According to r2SCAN meta-GGA, Fe3 Ta2 V1 (space group P6$_3$/mmc) (remark: metallic, and in good metals electrons carry most of the heat) has a bulk/shear modulus ratio of 1.96, a longitudinal sound velocity of 5.43 km s⁻¹, a S-wave velocity V$_S$ of 2.99 km s⁻¹, a mean sound velocity v$_m$ of 3.33 km s⁻¹, a θ$_{Debye}$ of 415 K and a minimum lattice thermal conductivity κ$_{min}$ of 1.1 W/(m·K).
At the r2SCAN meta-GGA level, Co3InN (space group Pm-3m) shows a 400–700 nm absorption cross section per volume of a sphere in water in the small-particle limit of 15 μm²/μm³ and a 700–1350 nm absorption cross section per volume of a sphere in water in the small-particle limit of 4.0 μm²/μm³.
According to HSE06 hybrid DFT, AgAuTe (space group C2/m) has a computed band gap in the presence of spin-orbit coupling of 0.00 eV.
At the r2SCAN meta-GGA level, CoCrS3 (space group P21/m) shows a NN Co–S separation of 2.22 angstrom and a NN Cr–S separation of 2.32 angstrom.
According to r2SCAN meta-GGA, Sc2ZrGa3 (space group Cmmm) has a mean atoms-in-molecules (AIM) basin volume for Sc of 12.3 Å3, a mean atoms-in-molecules (AIM) basin volume for Zr of 17.2 Å3 and a mean atoms-in-molecules (AIM) basin volume for Ga of 23.5 Å3.
At the r2SCAN meta-GGA level, YAgSnS3 (space group Pnma) shows a mean atomic volume of 24.2 Å^3/atom.
At the r2SCAN meta-GGA level, Na4 O5 Tc1 (space group P$\bar{1}$) shows a NN Tc–O separation of 1.86 angstrom and a NN Na–O separation of 2.25 angstrom.
At the r²SCAN+rVV10 shifted to the HSE06 gap level, C$_4$H$_7$NO$_6$P$_2$S$_2$ (space group P$\bar{1}$) shows a direct optical absorption onset E$_{onset}$ at 1 μm⁻¹ of 3.97 eV, a computed E$_{onset}$ − E$_g$ of 0.10 eV, a direct optical absorption onset E$_{onset}$ at 10 μm⁻¹ of 4.08 eV, an α$_{direct}$ at λ = 589 nm of 0.00 per μm and an ideal solar cell efficiency for a 0.5 μm thick absorber with direct absorption only of 0.0 %.
According to r²SCAN+U, Ca2 Mo1 O6 Zr1 (space group P2$_1$/c) has a hole effective mass along b of 5.0 mₑ, a m* of holes at 17° from the a-axis of 5.3 mₑ and a m$_h$* (17° from c*) of 18 mₑ.
According to r²SCAN+rVV10, CsTlTcCl6 (space group P-31c) has a maximum sphere-projected spin moment of 2.04 μB.
At the r2SCAN meta-GGA level, Ba3 Pd4 Zn2 (space group C2/m) shows a principal component of the electric field gradient at the zinc site of 7.50 ×10²¹ V/m², an EFG asymmetry parameter η at the Zn site of 0.44, a Zn quadrupolar coupling constant C$_Q$ (absolute value) of 22.1 MHz and a highest ν$_{NQR}$(Zn) of 6.41 MHz.
According to r2SCAN meta-GGA, Hf2 Pt9 Sn1 (space group P4/mmm) has an elastic modulus c$_{11}$ of 336 GPa, an elastic modulus c$_{12}$ of 190 GPa, an elastic modulus c$_{13}$ of 188 GPa, an elastic modulus c$_{33}$ of 325 GPa, an elastic modulus c$_{44}$ of 105 GPa and an elastic modulus c$_{66}$ of 118 GPa.
According to r²SCAN+rVV10, C$_{10}$H$_{10}$AgBF$_4$N$_4$S (space group P2$_1$2$_1$2) has a F 2p orbital occupancy per atom of 5.6 and a band center ε_2p − E$_{VBM}$ of occupied F states of -4.25 eV.
According to r²SCAN+rVV10, Bi3 La8 Sb1 Te4 (space group R$\bar{3}$m) has a bulk elastic modulus of 57 GPa.
According to r2SCAN meta-GGA, lanthanum rhodium oxide (LaRhO$_3$) (space group Imma) has a conduction-band effective mass of 1.50 mₑ.
At the r²SCAN+rVV10 level, Au1 Br2 Cl1 K4 (space group P2/m) shows a K 3p orbital occupancy per atom of 6.0, a band center ε_3p − E$_{VBM}$ of occupied K states of -12.41 eV, an Au 5d orbital occupancy per atom of 9.9, a band center ε_5d − E$_{VBM}$ of occupied Au states of -1.14 eV, a Br 4p orbital occupancy per atom of 5.8 and a band center ε_4p − E$_{VBM}$ of occupied Br states of -1.51 eV.